r2SCAN+rVV10 run on am-HfO2 with a surface OH concentration of 6.7 per nm², surface Hf atom (bonded to 6 O, and to O of the adsorbate; 1.5 Å below the adsorbate-free surface's top heavy atom) beside intact adsorbed HCHO, surface coverage 0.84 nm⁻² (remark: one small patch, and a learned potential made the glass; at best metastable, as a reacted form is lower; a bond of the surface opens) finished: shortest bond length Hf-O = 2.03 Å, longest bond length Hf-O = 2.44 Å, bond length Hf-O (to the adsorbate) = 2.09 Å